Computed values

AlAu (P21/m, no. 11), chlorine dopant on an aluminum site, the 2e Al site whose nearest neighbor is Au at 2.61 Å, cell with β = 92° | r2SCAN meta-GGA (remark: not checked against measurements) | ΔE$_f$ relative to the most stable Cl site (Au-rich limit set by E$_f$ = 0 for a native defect) 0.09 eV | ΔE$_f$ relative to the most stable Cl site (Al-rich limit set by E$_f$ = 0 for a native defect) 2.02 eV | ΔE$_f$ relative to the most stable Cl site (midpoint chemical potentials) 1.05 eV
amorphous-phase Ga$_2$O$_3$, Ga atom (bonded to 5 O; 3.44 Å from the defect) at interstitial H (charge +1; as a hydroxyl; nearest metals Ga at 2.5 Å, Ga at 2.6 Å, Ga at 2.6 Å, Ga at 3.2 Å and Ga at 3.3 Å) | r2SCAN meta-GGA (remark: not checked against measurements; a learned potential made the glass; without the cell's charged background, about 0.2 eV higher per unit of positive charge; with the core hole its sign may differ) | initial-state Ga 1s binding energy relative to the average for gallium in the defect-free film -0.08 eV | initial-state contribution to the Ga 1s binding energy shift, referenced to the same atom with no defect present 0.10 eV
amorphous oxide with a metal composition of In:Ga:Zn = 1:3:6, O atom (bonded to 1 Ga and 3 Zn; 3.16 Å from the defect) at an O vacancy (charge +2; the missing O was bonded to 1 Ga and 3 Zn; nearest metals Zn at 1.9 Å, Zn at 2.4 Å, Ga at 2.8 Å, Zn at 3.0 Å and Zn at 3.1 Å) | r2SCAN meta-GGA (remark: not checked against measurements; a learned potential made the glass; without the cell's charged background, about 0.2 eV higher per unit of positive charge; with the core hole its sign may differ) | initial-state O 1s binding energy relative to the average for oxygen in the defect-free film 0.31 eV | initial-state contribution to the O 1s binding energy shift, referenced to the same atom with no defect present 0.12 eV
polar Pca2₁ phase of HfO$_2$ with 12.5 cat.% Al and 12.5 cat.% Nb, stress-free, one quasi-random Hf24Al4Nb4O64 cell, single domain, axis 1 the long one and 3 along the polarization as counted from fluorite | DFT-LDA (remark: not checked against measurements) | e$_{33}$ -1.56 C m⁻² | e$_{31}$ -2.45 C m⁻² | e$_{32}$ -1.63 C m⁻² | e$_{15}$ -0.33 C m⁻² | e$_{24}$ 0.90 C m⁻²